Computed values

formula, symmetry, system, method, remark, static relative permittivity
half-Heusler HfNiSi, -, under biaxial strain of -3% in the (001) plane, PBEsol, doubtful, 24.1
MgZnO2, Pmn21, -0.8% biaxial strain in the (001) plane, PBE, -, 7.7